## SrCaHgF6 (Imm2)
HSE results
remark: doubtful: it includes the strain energy of another functional's geometry
formation energy referenced to the Immm phases of Ca2HgF6 and Sr2HgF6: 5.318 meV per atom